DFT results

crystal  case  method  remark  result
Ge(001)-(2×1)-Cl surface  neutral S atom on Ge's site, 1.28 nm² surface cell  RPBE//r2SCAN+rVV10  r2SCAN+rVV10 missed its lab check; includes a rearrangement of the surface; other bonds change too  segregation energy from the ninth to the top atomic layer, negative if favourable -0.77 eV
bare diamond(001) (2×1) surface  neutral Al atom on C's site, 1.01 nm² surface cell  HSE06-D3(BJ)//r2SCAN+rVV10  r2SCAN+rVV10 missed its lab check; its electronic state is in doubt  segregation energy from the ninth to the top atomic layer, negative if favourable -6.36 eV; E(layer 3, between dimer rows) − E(layer 9) -2.63 eV; E$_{seg}$, 9th → 6th layer (negative if favorable) -0.15 eV